DFT results

formula	symmetry	system	theory	remark	result
Nb2Si3C4Ge	R3m	-	DFT (LDA)	-	average DOS within approximately ±0.2 eV of the Fermi level 0.510 states/eV per atom
cubic ScCu	Pm-3m, No. 221	on the lattice of ScAg	DFT (r2SCAN)	-	average DOS within approximately ±0.2 eV of the Fermi level 0.734 states/eV per atom; average Fermi velocity 4.992 10⁵ m/s; VRH shear modulus G 28.73 GPa; polycrystalline Young's modulus (Hill) 71.19 GPa; C$_{11}$ 79.46 GPa; C$_{12}$ 28.45 GPa
cubic La$_3$YC	Pm-3m, No. 221	-	LAK	-	average DOS within approximately ±0.2 eV of the Fermi level 1.345 states/eV per atom
1T-platinum diselenide	P-3m1, No. 164	-	PBE+D3(BJ)	-	average DOS within approximately ±0.2 eV of the Fermi level 0.239 states/eV per atom; average Fermi velocity 4.748 10⁵ m/s
cubic PtNiSi	F-43m, No. 216	-	LAK	-	average DOS within approximately ±0.2 eV of the Fermi level 0.521 states/eV per atom; average Fermi velocity 5.526 10⁵ m/s
monoclinic BaCaGa$_2$Bi$_2$	P2/m, No. 10	+2.4% uniaxial strain along [100], other dimensions held	DFT-PBEsol	-	average DOS within approximately ±0.2 eV of the Fermi level 0.365 states/eV per atom; total energy per atom referenced to zero strain 2.175 meV per atom; uniaxial stress (+ tensile, − compressive) 1.028 GPa
trigonal Ta$_2$WMo$_2$C$_5$	P3m1, No. 156	+3% biaxial strain in the (0001) plane	vdW-DF-C09	-	average DOS within approximately ±0.2 eV of the Fermi level 0.418 states/eV per atom
rhombohedral ordered Hf$_{0.8}$Zr$_{0.2}$N	R-3m, No. 166	-	revTPSS	-	average DOS within approximately ±0.2 eV of the Fermi level 0.312 states/eV per atom
CoGe2	P-3m1	-	WC	-	average DOS within approximately ±0.2 eV of the Fermi level 0.709 states/eV per atom; maximum atom-resolved spin moment 0.000 μ_B
orthorhombic VHfTa$_2$C$_2$	Amm2, No. 38	at 6 GPa	DFT (r2SCAN)	-	average DOS within approximately ±0.2 eV of the Fermi level 0.457 states/eV per atom
Fe2CoPd3Ni2	Pmmm	-	DFT (LDA)	doubtful	average DOS within approximately ±0.2 eV of the Fermi level 0.703 states/eV per atom
Rb2KVF6	Fm-3m	-2.4% uniaxial strain along [111]	WC	-	average DOS within approximately ±0.2 eV of the Fermi level 0.753 states/eV per atom; spin polarisation in the vicinity of the Fermi level 100 %; maximum atom-resolved spin moment 1.492 μ_B
monoclinic Au$_7$Zn	P2/m, No. 10	+1.5% uniaxial strain along [010]	DFT (LDA)	-	average DOS within approximately ±0.2 eV of the Fermi level 0.283 states/eV per atom
trigonal NbVC	P3m1, No. 156	+1.5% biaxial strain in the (11-20) plane	DFT-PBE	-	average DOS within approximately ±0.2 eV of the Fermi level 0.551 states/eV per atom
trigonal ZnSe$_2$ (zinc diselenide)	P-3m1, No. 164	-	DFT (LDA)	-	average DOS within approximately ±0.2 eV of the Fermi level 0.625 states/eV per atom; average Fermi velocity 7.088 10⁵ m/s; relative energy (pyrite phase = 0) 189.1 meV per atom
CrB4	Immm	-	revTPSS	-	average DOS within approximately ±0.2 eV of the Fermi level 0.097 states/eV per atom
trigonal Pb$_5$C$_4$Ge	P3m1, No. 156	-	optB88-vdW	-	average DOS within approximately ±0.2 eV of the Fermi level 0.242 states/eV per atom
monoclinic Cu$_2$In$_3$	C2/m, No. 12	-	r2SCAN+rVV10	-	average DOS within approximately ±0.2 eV of the Fermi level 0.338 states/eV per atom
TaNb4N5	Amm2	-0.8% biaxial strain in the (001) plane	DFT-PBEsol	-	average DOS within approximately ±0.2 eV of the Fermi level 0.112 states/eV per atom; total energy per atom referenced to zero strain 3.267 meV per atom; average of the two in-plane principal stresses (tension taken as positive) -6.005 GPa
rhombohedral VWN$_2$	R-3m, No. 166	at 20 GPa	WC	doubtful	average DOS within approximately ±0.2 eV of the Fermi level 0.714 states/eV per atom; average Fermi velocity 3.877 10⁵ m/s
VS2	-	sheet, -2.4% biaxial strain in its plane	DFT (LDA)	doubtful	average DOS within approximately ±0.2 eV of the Fermi level 0.746 states/eV per atom; maximum atom-resolved spin moment 0.000 μ_B
MnP-type platinum silicide	-	-	DFT-PBEsol	-	average DOS within approximately ±0.2 eV of the Fermi level 0.235 states/eV per atom
tetragonal Pb$_2$CeWS$_6$	P4/mmm, No. 123	-	DFT-PBE	doubtful	average DOS within approximately ±0.2 eV of the Fermi level 0.665 states/eV per atom; maximum atom-resolved spin moment 0.515 μ_B
rhombohedral NiTi$_3$	R-3m, No. 166	on the lattice of NiAl3	DFT (LDA)	-	average DOS within approximately ±0.2 eV of the Fermi level 1.206 states/eV per atom; average Fermi velocity 2.547 10⁵ m/s